[DFT (r2SCAN)] cubic Ag3Zn in Pm-3m (remark: without LO-TO splitting): maximum zone-center phonon frequency (no LO-TO splitting) = 169 1/cm
[DFT-LDA] orthorhombic CdSeSnTe in Pmn2_1 (remark: without LO-TO splitting): maximum zone-center phonon frequency (no LO-TO splitting) = 124 1/cm
[DFT (r2SCAN)] monoclinic NiSiZr2 in P2_1/m (remark: without LO-TO splitting): maximum zone-center phonon frequency (no LO-TO splitting) = 350 1/cm
[DFT (r2SCAN)] rhombohedral Ba3O6Se in R-3 (remark: without LO-TO splitting): maximum zone-center phonon frequency (no LO-TO splitting) = 699 1/cm